DFT results

Within RPBE, F at the Σ75 (3 -4 0)/(2 -11 10) 52.2° asymmetric GB in CsCl-type NiAl (lowest arrangement found, 3.25 solute atoms per nm²) (remark: not checked against measurements; the solute changed the boundary's structure; a lower structure may exist) is found to have a mean energy of segregation per solute atom from its most stable position in bulk NiAl (negative if exothermic) of -3.19 eV.